First-principles data

HISS gives a (110) slab of dimanganese arsenide (Mn2As) (space group F-43m) (3.9 Å slab) a magnetic moment per atom of 2.92 μ_B/atom.